tetragonal BaMgAu2Ga (I-4m2), (100)-oriented surface, slab thickness = 4.4 Å
functional: PBEsol
specific surface energy: 0.8 J/m2

Heusler TiPd2In, (110)-oriented surface, slab thickness = 11.2 Å
functional: PET-OMat-S (machine-learned potential)
specific surface energy: 1.2 J/m2

tetragonal LaScPd2 (P4/mmm), (110)-oriented surface, slab thickness = 7.2 Å
functional: LDA
remark: doubtful: it includes the strain energy of another functional's geometry
specific surface energy: 1.1 J/m2

rhombohedral Ti2VMo2 (R-3m), (0001)-oriented surface, slab thickness = 4.5 Å
functional: r2SCAN
specific surface energy: 2.3 J/m2

hexagonal Ti4RuAlN2 (P-6m2), (11-20)-oriented surface, slab thickness = 4.4 Å
functional: PBEsol
specific surface energy: 2.6 J/m2

tetragonal MgCu2GeSe4 (I-42m), (100)-oriented surface, slab thickness = 5.7 Å
functional: r2SCAN
specific surface energy: 0.4 J/m2

rhombohedral Ag3Cu (R-3m), (11-20)-oriented surface, slab thickness = 7.0 Å
functional: MACE-MPA-0 (machine-learned potential)
specific surface energy: 0.9 J/m2

orthorhombic Sc2NiIn2Sn4 (Cmmm), (100)-oriented surface, slab thickness = 8.5 Å
functional: HSE06
remark: doubtful: it includes the strain energy of another functional's geometry
specific surface energy: 1.0 J/m2

tetragonal Ta2Ge (I4/mcm), (101)-oriented surface, slab thickness = 4.0 Å
functional: r2SCAN
specific surface energy: 2.1 J/m2

TiAgCuAl (P4mm), (110) surface, 6.0 Å film
functional: PET-OMAD-S (machine-learned potential)
specific surface energy: 1.6 J/m2

hexagonal Sc3Rh2In3 (P-62m), (10-10)-oriented surface, slab thickness = 19.2 Å
functional: r2SCAN+SOC
specific surface energy: 1.6 J/m2

rhombohedral LaAu4AgGa2 (R-3m), (11-20)-oriented surface, slab thickness = 4.4 Å
functional: HSEsol
remark: doubtful: it includes the strain energy of another functional's geometry
specific surface energy: 1.0 J/m2